DFT results

1. monoclinic HgCd2S3 [No. 9]: r²SCAN+rVV10 mode-averaged longitudinal polar-optical phonon energy 28 meV, static dielectric constant used in the polaron calculation 12.1